Calculated properties

With r²SCAN, we obtain for cubic perovskite BaNbO3 (Pm-3m) a D_calc of 6.707 g/cm^3, an average nearest-neighbor distance of 2.219 angstrom, an a-axis lattice constant of 4.099 angstrom and an average Ba-site bond length (12 nearest neighbors) of 2.899 angstrom. In experiments on it, a = 4.085 Å (perovskite, first of two samples, powder diffraction). With PBEsol, we obtain for trigonal Ti5TaN6 (P-3m1, No. 164) a near-Fermi-level density of states (DOS, window half-width ≈ 0.4 eV) of 0.421 states/eV per atom. Calculations on Mg2TeS (Cm) with AFQMC yield an E_coh per atom of 3.350 eV atom⁻¹. With PET-MAD-S 1.6 (machine-learned potential), we obtain for rhombohedral In2Ga3Al2P7 (R3m, No. 160) a frequency of the lowest Γ-point optical mode (negative values denote imaginary frequencies) of 39.20 cm⁻¹, an average lattice thermal conductivity at 300 K of 27.12 W m-1 K-1, a κL perpendicular to c at 300 K of 32.30 W m-1 K-1, a c-axis component of the lattice thermal conductivity tensor at 300 K of 16.76 W m-1 K-1 and a κl,avg (300 K, no isotope scattering) of 27.59 W m-1 K-1. With PET-OMAD-S (machine-learned potential), we obtain for triclinic In2AlGa3P6 (P1, No. 1) a ΔEf of -0.35 eV atom⁻¹. With HSE06, we obtain for cubic BeGaB (F-43m, No. 216) a mean atomic volume of 10.3 Å³/atom. Calculations on monoclinic AgMnO2 (C2/m, No. 12) (+2% (100) biaxial strain, out-of-plane dimension fixed) with HSE06 (remark: not the ground state) yield a frequency of the lowest Γ-point optical mode (negative values denote imaginary frequencies) of 84.93 cm⁻¹. Calculations on orthorhombic PdIrGeSi (Cmmm, No. 65) with LDA yield a near-Fermi-level density of states (DOS, window half-width ≈ 0.2 eV) of 0.369 states/eV per atom. With r2SCAN+rVV10, we obtain for monoclinic HfZrSnS6 (Cm, No. 8) an orientationally averaged effective hole mass (harmonic average) of 0.899 m₀, a highest Gamma-point phonon wavenumber of the calculated cell of 336.9 cm⁻¹ and a mixing energy relative to Zr2SnS6 and Hf2SnS6 in the C2/m structure of 0.227 meV per atom. With PBEsol, we obtain for hexagonal Ta2Al (P-62m, No. 189) a near-Fermi-level density of states (DOS, window half-width ≈ 0.2 eV) of 0.941 states/eV per atom. Calculations on tetragonal SrLa2S2H4 (I4/mmm, No. 139) with r2SCAN+D3(BJ)-ATM (remark: doubtful) yield an electron effective mass of 1.06 m₀. Calculations on monoclinic HfGe3O8 (P2/m, No. 10) with r2SCAN+D3(BJ) yield a ΔEf of -2.29 eV atom⁻¹. With GFN1-xTB (tight binding), we obtain for monoclinic Ge3C (C2/m, No. 12) a θD^el of 387.1 K. Calculations on tetragonal LaPt2Al2 (P4/mmm, No. 123) with MACE-MPA-0 (machine-learned potential) yield a stiffness matrix element C44 of 50.04 GPa, a ν_VRH of 0.324, an aggregate compressional wave velocity VP of 4.236 km/s, a transverse sound velocity vt of the polycrystalline aggregate of 2.161 km/s and a θD^el of 265.9 K. Calculations on monoclinic Y2C3N6 (C2/m, No. 12) with HSE06 yield a calculated min. direct gap of 3.797 eV. With r²SCAN, we obtain for monoclinic SrGa (C2/m, No. 12) a mean atomic volume of 34.2 Å³/atom. Calculations on orthorhombic SnSi3O8 (Cmmm, No. 65) (in the GeSi3O8 lattice) with HSE06 yield a calculated band gap of 6.67 eV. Calculations on monoclinic Ga4AlAs3N2 (C2, No. 5) with AK13 yield an orientationally averaged effective hole mass (harmonic average) of 0.998 m₀. Calculations on rhombohedral ZnSiAs2 (R3m, No. 160) (+2% (11-20) biaxial strain, out-of-plane dimension fixed) with r²SCAN yield an average nearest-neighbor distance of 2.378 angstrom, a shortest Si–neighbor distance in the first coordination shell of 2.306 angstrom and a first-shell Si bond distance (max.) of 2.532 angstrom. Calculations on Sc2RuAg2 (I4/mmm) with r²SCAN yield a ΔEf of -0.47 eV atom⁻¹. Calculations on orthorhombic Ca2SbF (Pmmn, No. 59) with PET-MAD-S 1.6 (machine-learned potential) (remark: without LO-TO splitting) yield a highest-frequency Γ mode without LO–TO splitting of 297 cm⁻¹. With TPSS, we obtain for tetragonal WNi3Cu2 (P4/mmm, No. 123) a near-Fermi-level density of states (DOS, window half-width ≈ 0.2 eV) of 0.790 states/eV per atom. With LDA, we obtain for scheelite ZrGeO4 (-1.6% isotropic strain within the (100) plane) an energy relative to the unstrained structure of 7.014 meV per atom and a mean biaxial stress (tension positive) of -6.590 GPa. With MGGAC, we obtain for SrI2 (R-3m) a calculated min. direct gap of 5.196 eV. With HSE06, we obtain for tetragonal Ge2Si (I-4m2, No. 119) a calculated band gap of 1.04 eV. Calculations on tetragonal Ta2WNb2 (I4mm, No. 107) with r²SCAN yield a mean atomic volume of 17.5 Å³/atom. Calculations on monoclinic Ba3SrAg4Se6 (Cm, No. 8) (-1.5% (100) biaxial strain, out-of-plane dimension fixed) with optPBE-vdW yield a calculated band gap of 1.11 eV. With HSE12s, we obtain for tetragonal Ni2CuGa (P4/mmm, No. 123) a mean atomic volume of 11.4 Å³/atom. With BEEF-vdW, we obtain for tetragonal Zr2MgIn (I4/mmm, No. 139) a mean atomic volume of 22.1 Å³/atom. With TM, we obtain for tetragonal Ti4CuGa (I422, No. 97) a calculated band gap of 0.00 eV. With PET-OMAD-S (machine-learned potential), we obtain for tetragonal TaW2Mo5 (I4/mmm, No. 139) a G_VRH of 97.50 GPa, a VRH-averaged elastic modulus E of 259.9 GPa, a stiffness matrix element C11 of 383.1 GPa, a stiffness matrix element C12 of 216.2 GPa, a stiffness matrix element C13 of 177.2 GPa and a stiffness matrix element C33 of 421.4 GPa. With PBEsol, we obtain for chalcopyrite AgAlSe2 (under an applied pressure of 1.5 GPa) (remark: doubtful) a relative permittivity εr (electronic contribution, averaged over directions) of 7.375 and an isotropically averaged refractive index n(λ → ∞) of 2.716. Experimentally, AgAlSe2 (chalcopyrite, I-42d) at ambient pressure has a refractive index of 2.47.